Calculated properties

rhombohedral Ba₂₄Bi₁₅O₆₀(NO₄) [#160] was studied in r²SCAN, where its calculated density equals 6.54 g cm⁻³, its formation energy with respect to competing phases equals 111 meV per atom and its cohesive energy E_c equals 4.48 eV/atom.
monoclinic BiAl(BO₃)₂ [#5] was studied in r²SCAN, where its calculated density equals 4.35 g cm⁻³, its formation energy with respect to competing phases equals 25 meV per atom and its cohesive energy E_c equals 5.96 eV/atom.
Within r²SCAN, rhombohedral Dy₂Rh₃Si [#166] is found to have a calculated density of 10.75 g cm⁻³, a formation energy with respect to competing phases of 7 meV per atom and an electronic density of states at the Fermi level N(E_F) of 0.48 per eV per atom.
As measured, LiYF4 (I41/a) has a density of 3.99 g/cm³ (tetragonal, single crystal, undoped). Within r²SCAN, scheelite LiYF₄ is found to have a calculated density of 4.00 g cm⁻³, a formation energy with respect to competing phases of -10 meV per atom and a cohesive energy E_c of 5.59 eV/atom.
orthorhombic K₂AuBi [#63] was studied in r2SCAN+rVV10, where its calculated density equals 5.84 g cm⁻³, its formation energy with respect to competing phases equals -24 meV per atom and its cohesive energy E_c equals 2.53 eV/atom.
Within r2SCAN+rVV10, rhombohedral Ca₄N₂HI [#166] is found to have a calculated density of 3.44 g cm⁻³, a formation energy with respect to competing phases of 21 meV per atom and a cohesive energy E_c of 3.97 eV/atom.
Within r²SCAN, tetragonal CsZnF₄ [#123] is found to have a calculated density of 4.67 g cm⁻³, a formation energy with respect to competing phases of 22 meV per atom, a cohesive energy E_c of 3.30 eV/atom and an electronic density of states at the Fermi level N(E_F) of 0.11 per eV per atom.
Within r²SCAN, Ra3V4O13 [C2/c] is found to have a calculated density of 5.11 g cm⁻³, a formation energy with respect to competing phases of -3 meV per atom and a cohesive energy E_c of 5.92 eV/atom.
Within r²SCAN, rhombohedral V₅Ga₂C₃ [#166] is found to have a calculated density of 6.37 g cm⁻³, a formation energy with respect to competing phases of -1 meV per atom, a cohesive energy E_c of 5.77 eV/atom and an electronic density of states at the Fermi level N(E_F) of 0.51 per eV per atom.
Within r2SCAN+U+rVV10, orthorhombic CrOF [#31] is found to have a calculated density of 4.62 g cm⁻³ and a formation energy with respect to competing phases of 50 meV per atom.
Within r²SCAN, tetragonal NpAl₂Ge [#123] is found to have a calculated density of 7.84 g cm⁻³, a formation energy with respect to competing phases of 15 meV per atom, a cohesive energy E_c of 4.23 eV/atom and an electronic density of states at the Fermi level N(E_F) of 0.48 per eV per atom.
Within r²SCAN, hexagonal ThFe₃Al₂ [#191] is found to have a calculated density of 7.64 g cm⁻³, a cohesive energy E_c of 4.72 eV/atom and an electronic density of states at the Fermi level N(E_F) of 0.678 per eV per atom.
In the lab, Cu2ZnSiSe4 (Pmn21) shows a density of 5.25 g/cm³. Within r²SCAN, Cu2ZnSiSe4 [Pmn21] is found to have a calculated density of 5.27 g cm⁻³, a formation energy with respect to competing phases of 4 meV per atom and a cohesive energy E_c of 3.49 eV/atom.
Within r2SCAN+rVV10, tetragonal ZrCuSiAs [#129] is found to have a calculated density of 6.68 g cm⁻³, a formation energy with respect to competing phases of 4 meV per atom, a cohesive energy E_c of 5.20 eV/atom and an electronic density of states at the Fermi level N(E_F) of 0.15 per eV per atom.
Within r²SCAN, triclinic CuGa₇Si₈O₂₈ [#1] is found to have a calculated density of 4.22 g cm⁻³, a formation energy with respect to competing phases of 55 meV per atom and a cohesive energy E_c of 5.66 eV/atom.
Within r2SCAN+rVV10, orthorhombic Ag₂GeSe₂S [#36] is found to have a calculated density of 5.54 g cm⁻³, a formation energy with respect to competing phases of 31 meV per atom and a cohesive energy E_c of 3.37 eV/atom.
Within r²SCAN, La6IrO12 [R-3] is found to have a calculated density of 6.64 g cm⁻³, a formation energy with respect to competing phases of -12 meV per atom and a cohesive energy E_c of 6.54 eV/atom.
Within r2SCAN+rVV10, BaIrAs [P213] is found to have a calculated density of 9.06 g cm⁻³, a formation energy with respect to competing phases of -25 meV per atom, a cohesive energy E_c of 5.19 eV/atom and an electronic density of states at the Fermi level N(E_F) of 0.26 per eV per atom.
orthorhombic Zr₃Rh₅ [#63] was studied in r²SCAN, where its calculated density equals 9.95 g cm⁻³, its formation energy with respect to competing phases equals -31 meV per atom, its cohesive energy E_c equals 6.40 eV/atom and its electronic density of states at the Fermi level N(E_F) equals 0.36 per eV per atom.
Within r²SCAN, monoclinic MgPd₁₆Si₁₅ [#8] is found to have a calculated density of 7.50 g cm⁻³, a formation energy with respect to competing phases of 8 meV per atom, a cohesive energy E_c of 4.82 eV/atom and an electronic density of states at the Fermi level N(E_F) of 0.24 per eV per atom.
Within r²SCAN, tetragonal Ga₂SnTe [#122] is found to have a calculated density of 5.35 g cm⁻³, a formation energy with respect to competing phases of 36 meV per atom and a cohesive energy E_c of 2.99 eV/atom.
Within r²SCAN, monoclinic CuBSeS [#9] is found to have a calculated density of 4.99 g cm⁻³, a formation energy with respect to competing phases of 35 meV per atom and a cohesive energy E_c of 4.20 eV/atom.
Measurements on CaZnSiO4·H2O (Cc) find a density of 3.33 g/cm³ (clinohedrite, specific gravity of mineral). Within PBEsol, monoclinic CaZnSiO₄·H₂O [#9] is found to have a calculated density of 3.38 g cm⁻³ and a formation energy with respect to competing phases of -4 meV per atom.
Measurements on SrSO4 (Pnma) find a density of 3.96 g/cm³ (288 to 298 K). Within r²SCAN, barite-type SrSO₄ is found to have a calculated density of 3.96 g cm⁻³, a formation energy with respect to competing phases of -324 meV per atom and a cohesive energy E_c of 5.11 eV/atom.
trigonal Bi₄InSe₇ [#156] was studied in r2SCAN+rVV10, where its calculated density equals 7.14 g cm⁻³, its formation energy with respect to competing phases equals 5 meV per atom and its cohesive energy E_c equals 3.12 eV/atom.
infinite-layer LaNiO₂ was studied in r²SCAN, where its calculated density equals 7.26 g cm⁻³, its formation energy with respect to competing phases equals 145 meV per atom, its cohesive energy E_c equals 6.02 eV/atom and its electronic density of states at the Fermi level N(E_F) equals 0.10 per eV per atom.
Within r²SCAN, orthorhombic Sc₃AsS [#62] is found to have a calculated density of 4.19 g cm⁻³, a formation energy with respect to competing phases of 31 meV per atom, a cohesive energy E_c of 5.05 eV/atom and an electronic density of states at the Fermi level N(E_F) of 0.62 per eV per atom.
Within r2SCAN+U, monoclinic FeAs₃O₉ [#9] is found to have a calculated density of 3.94 g cm⁻³ and a formation energy with respect to competing phases of 23 meV per atom.
Within r²SCAN, monoclinic Na₂ZnGeO₄ [#7] is found to have a calculated density of 3.89 g cm⁻³, a formation energy with respect to competing phases of -20 meV per atom and a cohesive energy E_c of 4.23 eV/atom.
Within r²SCAN, hexagonal YMgPd [#189] is found to have a calculated density of 5.61 g cm⁻³, a formation energy with respect to competing phases of -18 meV per atom, a cohesive energy E_c of 4.00 eV/atom and an electronic density of states at the Fermi level N(E_F) of 0.83 per eV per atom.
Within vdW-DF-cx, trigonal Bi₂Ge₂Se₅ [#164] is found to have a calculated density of 6.95 g cm⁻³ and a formation energy with respect to competing phases of 8 meV per atom.
cubic Sr₃N₂ [#206] was studied in r²SCAN, where its calculated density equals 4.20 g cm⁻³, its formation energy with respect to competing phases equals 20 meV per atom and its cohesive energy E_c equals 3.65 eV/atom.